Calculated properties

According to r²SCAN, Zr3Ti2Si3 (space group Cmcm) (+0.5% biaxial strain in the (100) plane) has a density of states within about 0.4 eV of the Fermi level of 0.804 states/eV per atom.

At the N12 level, C12H12Br4CuN2 (space group P-1) shows a density of states within about 0.4 eV of the Fermi level of 0.085 states/eV per atom.

According to rev-vdW-DF2, VSn4S10 (space group P-3m1) has a density of states within about 0.4 eV of the Fermi level of 0.213 states/eV per atom, a spin polarisation near the Fermi level of 77.97 % and a largest spin moment on one atom of 1.238 μB.

At the rev-vdW-DF2+SOC level, Re2Se3Te (space group P-6m2) (remark: doubtful) shows a density of states within about 0.4 eV of the Fermi level of 0.831 states/eV per atom, a largest spin moment on one atom of 0.074 μB and a largest orbital moment on one atom, in size of 0.035 μB.

According to GGA-PBEsol, Ti10B5CSi4 (space group Pm) (-0.5% uniaxial strain along [100]) has a density of states within about 0.4 eV of the Fermi level of 0.489 states/eV per atom, an energy relative to the unstrained cell of 0.168 meV/atom and a uniaxial stress, positive in tension of -0.720 GPa.

At the GGA-PBEsol level, Ti2PtAl3 (space group P63/mmc) (+3% biaxial strain in the (0001) plane) shows a density of states within about 0.4 eV of the Fermi level of 0.912 states/eV per atom, a spin polarisation near the Fermi level of -9.44 %, a largest spin moment on one atom of 0.430 μB, an energy relative to the unstrained cell of 20.29 meV/atom and a mean in-plane stress, positive in tension of 6.551 GPa.

According to DFT-LDA, Pt4S5Te3 (space group Pm) (+3% shear strain between [100] and [010]) has a density of states within about 0.4 eV of the Fermi level of 0.296 states/eV per atom.

According to HSE, NbW3Se5Te3 (space group P3m1) (+3% uniaxial strain along [0001], other dimensions held) has a density of states within about 0.4 eV of the Fermi level of 0.207 states/eV per atom.

According to GFN1-xTB (tight binding), CGe13Si2 (space group P3m1) (+2% biaxial strain in the (0001) plane) has a density of states within about 0.4 eV of the Fermi level of 0.143 states/eV per atom, an energy relative to the unstrained cell of 8.704 meV/atom and a mean in-plane stress, positive in tension of 2.948 GPa.

According to MVS, NbSe2 (space group P63/mmc) (+3% uniaxial strain along [1-100], other dimensions held) has a density of states within about 0.4 eV of the Fermi level of 0.618 states/eV per atom.

At the SCAN+rVV10 level, Nb2SSeTe2 (space group P3m1) (+1% biaxial strain in the (0001) plane, other dimensions held) shows a density of states within about 0.4 eV of the Fermi level of 0.725 states/eV per atom.

At the r2SCAN+SOC level, TaNb6MoC4 (space group P3m1) shows a density of states within about 0.4 eV of the Fermi level of 0.388 states/eV per atom.

At the GGA-PBEsol level, NbRu4Al3 (space group Cmmm) (remark: doubtful) shows a density of states within about 0.4 eV of the Fermi level of 0.547 states/eV per atom.

At the HISS level, pentaniobium trisilicide (space group I4/mcm) shows a density of states within about 0.4 eV of the Fermi level of 0.312 states/eV per atom.

At the SOGGA level, Mg2Si (space group Pnma) (at 4 GPa) shows a density of states within about 0.4 eV of the Fermi level of 0.227 states/eV per atom.

At the rev-vdW-DF2 level, Cd6Se5Te (space group C2/m) (at 2 GPa) shows a density of states within about 0.4 eV of the Fermi level of 0.308 states/eV per atom.